With r2SCAN meta-GGA, we obtain for a (11-20)-oriented surface of hexagonal intermetallic SrPd2Ag3 [P6/mmm] a work function Φ of 3.82 eV.
Calculations on a (111)-oriented surface of bridgmanite (MgSiO3) [Pnma] with r2SCAN meta-GGA yield a surface energy per unit area of 1.15 J/m².
Calculations on BaPdIn6 [P4/mmm] with r2SCAN meta-GGA yield a surface energy γ of the lowest-energy face in its most stable termination of 0.63 J/m².
Calculations on LaAu4Zn6 [P-6m2] with r2SCAN meta-GGA yield a ρ of 11.06 g/cm^3, an E_hull (compound itself excluded from the hull) of 10 meV/atom, a cohesive energy of 2.81 eV per atom and a N(EF) of 0.41 per eV per atom.
Calculations on rhombohedral Bi2 Ge1 S4 [R-3m] with HSE06+D3 yield a calculated energy band gap of 1.04 eV.
Calculations on Zn on Mo's site in I-Cu2MoS4 [I-42m] with the study of a defect in HSE06 (with r2SCAN+rVV10's lattice and size correction) yield a donor level below the CBM (HSE06) of 1.72 eV, a defect acceptor ionization energy EA − EV calculated with HSE06 of 0.92 eV and a HSE06-calculated depth ΔE of the deepest defect level from the closer of Ec and Ev of 0.92 eV.
With r2SCAN meta-GGA, we obtain for a (311)-oriented surface of spinel CdGa2O4 (remark: may be polar) a surface energy per unit area of 1.33 J/m².
With r2SCAN meta-GGA, we obtain for the (10-1) surface of Y3BiS6 [P21/m] an E_vac − E_VBM of 5.68 eV.